Simulation summary

VBr3 (R-3) by DFT (LDA) -> maximum site-projected spin moment 2.164 Bohr magnetons
tetragonal Fe₂CaS₄ (I4₁/amd) by DFT-PBE -> maximum site-projected spin moment 1.256 Bohr magnetons